DFT results

H(ads) on Al₃Ta(110) (Al termination, I precoverage 6.5 nm⁻²) (1.4 nm² cell) was studied in rev-vdW-DF2 (remark: the surface itself rearranges; the layer rearranges into a lower form than its reference), where its net adsorbate charge (Bader partitioning of the electron density) equals -0.69 e, its adsorption-induced work function change equals -0.05 eV and its top harmonic vibrational frequency of the adsorbed species equals 1605 cm^-1.
Within r2SCAN+rVV10//rev-vdW-DF2, Ru(tmm)(CO)3 adsorbed on Al-terminated RuAl(100) precovered with 16.1 H per nm² (1.61 nm² cell, tmm: trimethylenemethane) (remark: the same calculation in rev-vdW-DF2 missed its lab check on clean surfaces) is found to have a chemisorption or physisorption energy (negative if bound) of -2.86 eV and an adsorption energy penalty vs. the clean surface (positive = weaker binding) of -1.33 eV.